NiAu2F8 in C2/m; BEEF-vdW; formation energy: -1.30 eV/atom
monoclinic magnesium metaborate in C2/c; vdW-DF2; formation energy: -2.77 eV/atom
Ca5TeSe4 in Immm; r2SCAN; formation energy: -2.23 eV/atom
rhombohedral CaPdCuZn in R3m; WC; formation energy: -0.39 eV/atom
monoclinic In₂BNP₂ in Cm; r2SCAN+SOC; formation energy: -0.17 eV/atom
hexagonal ReCoGe in P6₃/mmc; HSE06; formation energy: 0.42 eV/atom
orthorhombic CuPSe in Pnma; HSE06 (remark: doubtful: it includes the strain energy of another functional's geometry); formation energy: -0.21 eV/atom
KAlGeO4 in I-4; r2SCAN; formation energy: -2.44 eV/atom
BaSrGe in F-43m; r2SCAN; formation energy: -0.61 eV/atom
tetragonal lithium thioindate in I4₁/amd; r2SCAN; formation energy: -1.07 eV/atom
Ca2AuAg in Fm-3m; HSE06 (remark: doubtful: it includes the strain energy of another functional's geometry); formation energy: -0.48 eV/atom
tetragonal WVSi₂ in P4mm; HSE06; formation energy: -0.38 eV/atom
hexagonal AsTeCl in P6₃mc; rev-vdW-DF2; formation energy: -0.41 eV/atom
rhombohedral In₃Ga₂As₅ in R3m; PBEsol; formation energy: -0.22 eV/atom
cubic AgCu in Pm3̄m; PBEsol; formation energy: 0.11 eV/atom
CaTi2Pt3 in P4/mmm; LDA (remark: doubtful: it includes the strain energy of another functional's geometry); formation energy: -0.87 eV/atom
Cr2Rh in Fd-3m; SevenNet-l3i5 (machine-learned potential); formation energy: -0.17 eV/atom
LuPdCuSn in F-43m; PBEsol; formation energy: -0.64 eV/atom
orthorhombic V₄N in Cmmm; r2SCAN; formation energy: -0.64 eV/atom
tetragonal SrYSn₄ in I4̄m2; LDA; formation energy: -0.45 eV/atom
trigonal Cd₂Zn₄S₃Te₃ in P3m1; r2SCAN; formation energy: -0.66 eV/atom
tetragonal cadmium tin nitride in I4̄2d; PBEsol+SOC; formation energy: 0.16 eV/atom
monoclinic Ag₄HClBr₂ in P2/m; SevenNet-0 (machine-learned potential); formation energy: -0.23 eV/atom
tetragonal CrPt₅ in P4/mmm; r2SCAN; formation energy: -0.14 eV/atom